1. LaRh2Ge2 in I4/mmm, no. 139, (103)-oriented surface: r2SCAN surface energy 1.17 J/m2